Simulation summary

| compound | space group | theory | a-axis lattice constant [angstrom] | lattice constant c [angstrom] |
|---|---|---|---|---|
| nitrate of soda | R32, no. 155 | DFT-PBE | 5.129 | 8.932 |